Within HSE06 hybrid DFT, Tc on Si's site in α-quartz SiO2 (P3221) (charge 0, spin 1/2, about C2 symmetry, nucleus: O with 2 Si at 1.61 to 1.62 Å, 3.44 Å from the atom with the most spin, mean of 2 alike) (remark: the ground state is unsure) is found to have a ¹⁷O Fermi contact term of -0.30 MHz, a ¹⁷O dipolar hyperfine coupling T (A∥ = a_iso + 2T) of -0.27 MHz, a CQ(¹⁷O) of -5.33 MHz, a quadrupolar asymmetry parameter ηQ of 0.21 and a net unpaired spin inside the atomic Voronoi polyhedron of 0.000 electrons.
Within CCSD(T)//ωB97X-D3(BJ), gaseous BCl2(NEt2) (name: dichloro(diethylamino)borane) is found to have an ionisation energy (vertical) of 9.44 eV.
An O atom (bonded to 1 In, 1 Ga and 2 Zn; 3.94 Å from the defect) at an O vacancy holding two H (charge +2; as one H on metal and a hydroxyl; the missing O was bonded to 2 In and 2 Zn; nearest metals In at 2.1 Å, In at 2.2 Å, Zn at 2.6 Å, Zn at 3.1 Å and Zn at 3.2 Å) in amorphous phase of In-Ga-Zn-O with 2:1:3 cation stoichiometry was studied in HSE06 on r²SCAN geometries (remark: such values missed their lab check; a learned potential made the glass), where its electric quadrupole coupling constant C_Q of the O-17 nucleus equals 3.33 MHz.
Within HSE06 hybrid DFT, Tc at the Ti position in rutile titanium(IV) oxide (P42/mnm, #136) (net spin 2 μB at charge -1 and 3 μB at charge -2) (remark: other motions may carry the capture; depends on the cell's size; the host also self-traps holes; from an extrapolated curve; such barriers missed their lab check, and real ones can be far lower) is found to have a nonradiative hole capture barrier in the Marcus approximation, charge state -2 before capture of 1.51 eV.
the gas-phase conversion of Si(CH3)4 to CH3Si(CH3)2PH2 via protonolysis by PH3 with release of CH4 was studied in transition-state theory with Eckart tunneling on CCSD(T)//ωB97X-D3(BJ) (remark: the same calculation in ωB97M-V missed its lab check on rates), where its log10 k at 100 °C (high-pressure limit, k in cm³ molecule⁻¹ s⁻¹) equals -54.1, its log10 k at 200 °C (high-pressure limit, k in cm³ molecule⁻¹ s⁻¹) equals -45.5, its log10 k at 300 °C (high-pressure limit, k in cm³ molecule⁻¹ s⁻¹) equals -39.7 and its log10 k at 400 °C (high-pressure limit, k in cm³ molecule⁻¹ s⁻¹) equals -35.7.
Mn substituting for Si at the coincidence interface of B20 CoSi(001) with O-terminated α-quartz SiO2(0001) (one solute atom per 1.54 nm², matched at 8:7 surface cells, rotated by 0°, SiO2 strained by 2.9% and 1.8%) was studied in RPBE (remark: the same calculation in r2SCAN missed its lab check; an idealized interface, with no sites tried inside the SiO2; the partner has distorted; the host has moments that may be an artifact; the interface was relaxed in a higher electronic state; the fracture surfaces are metastable; the conductor would break within itself first; the bare oxygen-rich face may have a lower form), where its Rice-Wang change in work of separation per solute atom, solute on the CoSi fracture surface (negative if embrittling) equals -0.07 eV.
Within r2SCAN meta-GGA, an O atom (bonded to 3 In and 1 Zn; 3.69 Å from the defect) at interstitial H (charge +1; as a hydroxyl; nearest metals Ga at 2.3 Å, In at 2.5 Å, Ga at 2.8 Å, In at 2.9 Å and Zn at 3.0 Å) in amorphous In-Ga-Zn oxide (In:Ga:Zn = 5:1:3) (remark: not checked against measurements; a learned potential made the glass; includes a lasting rearrangement of the glass; without the cell's charged background, about 0.2 eV higher per unit of positive charge; with the core hole its sign may differ) is found to have an initial-state ΔBE(O 1s) vs. the O mean in the defect-free film of 0.15 eV and an initial-state ΔBE(O 1s) vs. the same atom without the defect of 0.06 eV.
Within r²SCAN on r²SCAN+rVV10 geometries, a Ti atom (in Cl3Ti; bonded to 3 Cl, and to 4 Al of the surface) of the adsorbed product of the step TiCl4 → TiCl3* + Cl* on bare (111)-oriented aluminum surface (coverage 0.91 per nm²) (remark: the product may have lower forms) is found to have an atoms-in-molecules (AIM) charge on Ti in the ground state of 1.30 e, an atoms-in-molecules (AIM) charge on Ti with the core vacancy present and its charge counted of 1.02 e, a local spin moment ms(Ti) in the ground state of 0.00 μ_B, a local spin moment ms(Ti) with the core hole present of 2.35 μ_B and a Bader electrons gained by the adsorbate upon core-hole creation (overestimates the charge transfer) of 1.28.
Within HSE06-D3(BJ)//r²SCAN+rVV10, the etch step (*Si)GeBr3 + HBr(g) → *SiH + GeBr4(g) (HBr breaking the last Ge-Si back bond) on slab of Si(111) whose top-layer atoms are each capped with one H (1.15 nm² cell) (remark: its k-points omit Γ, so the gap may be too wide) is found to have a calculated HOMO–LUMO gap of the thin slab before the step, including surface states of 1.85 eV, a slab HOMO energy vs. vacuum before the reaction step of -5.91 eV, a slab LUMO energy vs. vacuum before the reaction step of -4.06 eV, a calculated E_LUMO − E_HOMO of the reacted thin slab (surface states counted, any gas product removed) of 1.85 eV, a highest occupied energy level of the slab relative to vacuum after the reaction step and removal of any gaseous product of -5.27 eV and a lowest unoccupied eigenvalue of the reacted slab, referenced to the vacuum level, with no gas-phase products present of -3.42 eV.
Within RPBE, migration of the He interstitial in rock-salt tantalum(IV) carbide (Fm-3m, #225) (path: the lowest for long-range travel) (remark: not checked against measurements) is found to have a migration barrier of 0.62 eV, a pressure derivative of the migration barrier, dE_m/dP of 2.0 Å³, a rate of change of the diffusion barrier with equibiaxial tensile strain in the (001) plane, lowest value over orientations of -260 meV/%, a strain derivative of the migration barrier for biaxial strain in the (001) plane (tensile positive), maximum over orientations of 35 meV/%, a lower limit over orientations of the slope of hopping barrier versus tensile strain, uniaxial loading along [100] of -110 meV/% and a max. dE_m/dε over orientations (uniaxial stress ∥ [100], tensile ε > 0) of 140 meV/%.
Within ωB97M-V//ωB97X-D3(BJ), the gas-phase oxidative addition Rh(C2H4)2(acac) + SiH2Cl2 ⟶ Rh(SiH2Cl)(C2H4)2Cl(acac) (acac: acetylacetonate) (remark: this method missed its lab check on transition metals' reaction enthalpies) is found to have an enthalpy change of the reaction at 298 K of 11.3 kJ mol⁻¹, a reaction Gibbs free energy (T = 100 °C, p = 1 bar) of 71.5 kJ mol⁻¹, a reaction Gibbs free energy (T = 200 °C, p = 1 bar) of 88.1 kJ mol⁻¹, a reaction Gibbs free energy (T = 300 °C, p = 1 bar) of 104.5 kJ mol⁻¹ and a reaction Gibbs free energy (T = 400 °C, p = 1 bar) of 120.8 kJ mol⁻¹.
Within DD-r²SCAN, Sb at the Y position in cubic yttrium sesquioxide (Ia-3, #206) (on the Y site with 6 O neighbours at a mean 2.28 Å, net spin 0 μB at charge +2 and 1 μB at charge +1) (remark: one charge is never the lowest (negative U); such barriers missed their lab check, and real ones can be far lower) is found to have a Marcus barrier for electron capture in charge state +2 of 0.05 eV.
Ge diffusing by the vacancy mechanism in hafnium(III) nitride (Fm-3m, #225) (on N's site, paired with a vacancy of N, rich limits set by the pure elements or spontaneous vacancies, ignoring other compounds) was studied in RPBE on r²SCAN geometries (remark: the same calculation in r2SCAN missed its lab check; diffusion in real samples may be far faster), where its Q with thermal equilibrium vacancies (Hf-rich limit) equals 3.23 eV and its Q with thermal equilibrium vacancies (N-rich limit) equals 3.99 eV.
A surface Ga atom (bonded to 4 O, and to Cl of the adsorbate; 2.3 Å below the adsorbate-free surface's top heavy atom) beside the adsorbed product of the step O-H* + O-ZrCl3* → (O)2ZrCl2* + HCl (earlier: ZrCl4 binds at O-H and loses Cl as HCl) on a-InGaZnO4 with OH coverage of 6.9 nm⁻² (coverage 0.86 per nm²) was studied in r²SCAN+rVV10 (remark: one small patch, and a learned potential made the glass; the surface is metastable, as it has a lower form; the product may have lower forms), where its length of the shortest gallium–oxygen bond equals 1.85 Å, its maximum Ga–O bond length equals 1.95 Å and its Ga–Cl bond length to the adsorbate equals 2.60 Å.
The etch step *Ga + *SbH2 + HBr(g) → *Ga-Br + SbH3(g) (HBr turning SbH2 into SbH3; once the site has reacted with 2 HBr) on bare (110)-oriented GaSb substrate (1.58 nm² cell) was studied in RPBE//r²SCAN+rVV10 (remark: not checked against measurements; a higher saddle may lie on the way; the barrier may be largely the molecule's release from another site; the saddle covers only a later part of the step), where its energy barrier from the adsorbed reactants to the transition state equals 0.65 eV and its E(TS) − E(separated reactants) equals 0.62 eV.
B at the Al position paired with Mg at the Al position in wurtzite aluminium nitride (charge -1, C1 symmetry, atom: the defect's B, with 4 N as neighbours) was studied in r2SCAN meta-GGA, where its ωE (stiffest axis, all other atoms clamped) equals 694 cm-1, its ν̃_E (intermediate-stiffness axis, all other atoms fixed) equals 593 cm-1 and its Einstein wavenumber along the softest principal axis (all other atoms fixed) equals 562 cm-1.
The band of the wag of SH2 bonded to Zn (mixed with the rock of SH2 bonded to Zn; the lower in wavenumber of 2 such; 2 modes per cell) at the reacting site before the step S-H* + HfCl4 → S-HfCl3* + HCl on zinc-blende ZnS(110), with one H2S for each top Zn, a third of them split into SH and H (1.2 nm² cell) was studied in r²SCAN+rVV10, where its harmonic frequency ω of the band's lowest-frequency mode equals 509 cm-1 and its harmonic wave number of the uppermost mode in the band equals 517 cm-1.
Within r²SCAN+rVV10, the reaction Al(OH)* + F* + H2O(g) → Al(OH)2* + HF(g) at a top Al atom (originally bonded to 5 F) on 5-fold site of α-AlF3(01-12) (1.92 nm² cell) (remark: not checked against measurements) is found to have a reaction energy for uptake of the ligand of 0.23 eV.
Within HISS, Mg at the Hf position paired with H at an interstitial site in hafnium zirconate (Pc, #7) (net spin 1 μB at charge 0 and 0 μB at charge -1, in a metastable form at charge 0) (remark: one charge is never the lowest (negative U)) is found to have a mass-weighted displacement ΔQ between charge states 0 and -1 of 3.93 amu^½ Å and a ΔR_max between charge states 0 and -1 of 0.54 Å.
Within r²SCAN+rVV10, one Au adatom on the Ta(110) surface biaxially compressed by 1.5% (remark: not checked against measurements) is found to have a hopping barrier along the easiest diffusion direction of 0.411 eV.
Within r2SCAN meta-GGA, an O atom (bonded to 3 In and 1 Ga; 2.82 Å from the defect) at an O vacancy (charge +2; the missing O was bonded to 1 In and 2 Ga; nearest metals Ga at 2.6 Å, In at 2.7 Å, In at 2.9 Å, Ga at 2.9 Å and Ga at 3.5 Å) in amorphous In-Ga mixed oxide with a molar In-to-Ga ratio of 2:1 (remark: such values missed their lab check; a learned potential made the glass; includes a lasting rearrangement of the glass) is found to have an electric quadrupole coupling constant C_Q of the O-17 nucleus of 3.55 MHz and a ηQ of 0.60.
P solute substituting for Nb at the screw dislocation with Burgers vector 1/2⟨111⟩ in columbium (Im-3m, #229) (Burgers vector 1/2⟨111⟩, line along ⟨111⟩, one defect per 8.5 Å of line) was studied in r²SCAN on PBEsol geometries (remark: this method missed its lab check in other metals), where its binding energy to the dislocation (positive = attractive) equals 0.56 eV.
a Si dangling bond (backed by two N and one O) with added SH near the interface of Si2N2O on Si(001) (3.4 Å into the amorphous Si2N2O from interface 2) was studied in HSE06 hybrid DFT (remark: one site in one model; shallow levels aren't counted; a lower structure may be missing; its depth differs with its charge), where its thermodynamically stable charge state across the entire band gap of Si equals 0.00 e.
Within DFT-LDA, monoclinic P21/c ZrO2 co-doped with Sc (12.5%) and W (6.25%) on the cation sublattice (stress-free, one quasi-random Zr26Sc4W2O64 cell) (remark: not checked against measurements) is found to have an energy difference from the polar Pca2_1 phase, E − E(Pca2_1) of -50.5 meV per formula unit.